| Crystal | Space group | System | Theory | Remark | Surface energy γ [J/m²] |
|---|---|---|---|---|---|
| La3 Mg4 | I4/mmm, no. 139 | (101) face, t$_{film}$ = 10.3 Å | r2SCAN-L | doubtful: it includes the strain energy of another functional's geometry | 0.8 |
| Cu3 In1 O2 | Cmce, no. 64 | (010) face, t$_{film}$ = 11.0 Å | MACE-MPA-0 (machine-learned potential) | - | 0.2 |
| C2 Hf1 N2 Nb3 | Cm, no. 8 | (010) face, t$_{film}$ = 6.1 Å | optB88-vdW | doubtful: it includes the strain energy of another functional's geometry | 3.1 |
| Al5 Co1 Ni4 | C2/m, no. 12 | (110) face, t$_{film}$ = 7.6 Å | PBEsol | - | 2.1 |
| ferrous pyrophosphate | P2$_1$/c, no. 14 | (010) face, t$_{film}$ = 9.8 Å | HSE06 | - | 0.5 |
| Mo3 Nb2 Ta1 | Amm2, no. 38 | (010) face, t$_{film}$ = 4.8 Å | r2SCAN+SOC | doubtful: it includes the strain energy of another functional's geometry | 3.1 |
| Mg2LaInSi | I4mm | (100) surface, 8.8 Å film | HSE06 | doubtful: it includes the strain energy of another functional's geometry | 1.0 |
| Cu1 La2 Si2 | C2/m, no. 12 | (010) face, t$_{film}$ = 8.4 Å | PET-OMAD-S (machine-learned potential) | - | 1.1 |
| Al2 Ti1 | Pmmn, no. 59 | (001) face, t$_{film}$ = 8.4 Å | PET-OMat-S (machine-learned potential) | - | 1.5 |
| Sc4InAl | P-6m2 | (11-20) surface, 9.8 Å film | r²SCAN | - | 1.3 |
| Fe2 Ni1 Pt1 | I4/mmm, no. 139 | (100) face, t$_{film}$ = 5.5 Å | BEEF-vdW | doubtful: it includes the strain energy of another functional's geometry | 2.2 |
| Cs2 F6 Ga1 Rb1 | Fm$\bar{3}$m, no. 225 | (110) face, t$_{film}$ = 6.5 Å | HSE06 | - | 0.3 |
| vacancy-ordered double perovskite cesium tellurium chloride | - | (111) face, t$_{film}$ = 6.0 Å | LDA | doubtful: it includes the strain energy of another functional's geometry | 0.1 |
| La3ZnIn2 | P4/mmm | (110) surface, 5.3 Å film | r2SCAN+SOC | doubtful: it includes the strain energy of another functional's geometry | 0.8 |
| Au1 In4 Rh1 | P4/mmm, no. 123 | (101) face, t$_{film}$ = 3.7 Å | HSEsol | doubtful: it includes the strain energy of another functional's geometry | 0.8 |
| Hf3 Pt2 Sc1 | Pmc2$_1$, no. 26 | (110) face, t$_{film}$ = 7.9 Å | MS0 | doubtful: it includes the strain energy of another functional's geometry | 2.1 |